Task: estimate the HSE06 result for BaB6O4N4 [Pmna] (no spin).
Answer: formation enthalpy -1.92 eV/atom

Q: What does r²SCAN+rVV10 give for La3Mg2P2Se2 [R-3m]?
A: The formation enthalpy is -1.65 eV/atom.

Task: estimate the r2SCAN result for Ni3In2S2 shandite.
Answer: formation enthalpy -0.49 eV/atom

Task: estimate the r2SCAN result for FeO2 [P4_2/mnm].
Answer: formation enthalpy -1.42 eV/atom

Q: What does r2SCAN give for AlP [Iba2]?
A: The formation enthalpy is -0.69 eV/atom.
Experimentally, AlP (F-43m) has a formation enthalpy of -39.3 kcal/mol (298 K).

Task: estimate the r2SCAN result for Cs2PbSi [P-42c].
Answer: formation enthalpy -0.27 eV/atom

Q: What does r2SCAN give for PoO2 [P6_3/mmc]?
A: The formation enthalpy is -0.43 eV/atom.
In experiments on PoO2 (Fm-3m), the formation enthalpy is -0.867 eV/atom (298 K).

Task: estimate the r2SCAN result for Zr2Al5Si [P-4m2].
Answer: formation enthalpy -0.50 eV/atom

Task: estimate the PBEsol result for Ni3H2Se [I4/mmm].
Answer: formation enthalpy -0.19 eV/atom

Task: estimate the r2SCAN result for ZnB4N4 [P-3m1].
Answer: formation enthalpy -1.21 eV/atom

Task: estimate the r²SCAN+rVV10 result for Pb4MgSe5 [C2/m].
Answer: formation enthalpy -0.80 eV/atom

Q: What does vdW-DF-cx give for MoRe2N2 [R-3m]?
A: The formation enthalpy is -0.35 eV/atom.

Q: What does r²SCANh give for LiNbTcBi [F-43m]?
A: The formation enthalpy is -0.12 eV/atom.

Task: estimate the r2SCAN result for Y3GeSi5 [P-62m].
Answer: formation enthalpy -0.53 eV/atom

Q: What does r²SCAN+rVV10 give for BaPdP [P2_1/c]?
A: The formation enthalpy is -1.10 eV/atom.

Task: estimate the HSE06 result for ScInSe3 [R3m].
Answer: formation enthalpy -1.27 eV/atom